Calculated properties

When LaPdAu (Pnma) is calculated with r2SCAN meta-GGA, the magnetic moment per atom is 0.00 μ_B/atom.
We ran r2SCAN+rVV10 on FeTiO2 (R-3m) and found that its mean atomic volume is 9.7 Å³/atom.
We ran r2SCAN meta-GGA on Tb3Os (I-42m) (no spin) and found that its mean atomic volume is 25.9 Å³/atom.
When LuTa2VB8 (P6/mmm) is calculated with r2SCAN meta-GGA, the magnetic moment per atom is 0.00 μ_B/atom.
When La2FeRhO6 (P21/c) is calculated with DFT (PBE), the E_form is -2.26 eV atom⁻¹.
When VMoF6 (P4/mmm) is calculated with r2SCAN+U+rVV10, the mean atomic volume is 15.9 Å³/atom.
We ran r2SCAN meta-GGA on Pb2AlF4 (I4/mmm) and found that its D_calc is 7.33 g/cc and its DOS at EF is 0.35 per eV per atom.
When Tl7Mn2F11 (C2/m) is calculated with r2SCAN+U, the D_calc is 7.87 g/cc and the decomposition energy (negative if stable) is 15 meV per atom.
When Pb2S4O6(SO4) (C2) is calculated with DFT (PBE), the mean atomic volume is 17.6 Å³/atom.
When La3Cr3O8 (Pmmm) is calculated with r2SCAN meta-GGA, the E_form is -3.00 eV atom⁻¹.
When PtAs2O6 (P-31m) is calculated with r2SCAN meta-GGA, the largest local moment is 1.26 μ_B, the magnetisation μ0M is 0.00 T and the energy change from FM to the most stable non-FM ordering is -62 meV per magnetic atom.
We ran r2SCAN meta-GGA on Gd2Co3Be (R-3m) and found that its magnetic moment per atom is 1.83 μ_B/atom.